Simulation summary

formula & symmetry & system & method & surface energy [J/m²] \\
\hline
ReSTe & F-43m, No. 216 & (0 0 1)-oriented surface, film thickness 5.1 Å & PBE & 0.51 \\